First-principles data

Rb2SrZn2S4 (#12); vdW-DF2; average electron effective mass: 0.26 m₀
BaTl2Se2O8 (R-3m); vdW-DF-cx; average electron effective mass: 0.70 m₀
Ge2H6O2Te (#63); r²SCAN+D3(BJ)-ATM; average electron effective mass: 0.47 m₀
C2H4P4 (#9); HSEsol; average electron effective mass: 1.47 m₀
CaMg5As4 (#164), +2% biaxial strain parallel to (0001), zero out-of-plane strain; LDA; average electron effective mass: 0.37 m₀
CsCuF6 (#148), +1.5% biaxial strain parallel to (10-10), zero out-of-plane strain; r2SCAN (remark: doubtful); average electron effective mass: 3.87 m₀
C10H22MnN4O16P4 (#2), at p = 5 GPa; SOGGA (remark: doubtful); average electron effective mass: 4.89 m₀
cubic perovskite potassium niobate, at p = 16 GPa; HSE06; average electron effective mass: 0.39 m₀